DFT-LDA gives a (100) film of Al2BP3 (about 7 Å thick (on the ordered crystal's own axes), with Sb for the outermost P) an electron affinity of 4.95 eV.
GGA-PBEsol gives the (11-20) surface plane of RuVBaO6 (#149) (film thickness 10.2 Å) (remark: not the ground state) a surface energy per unit area of 0.19 J/m².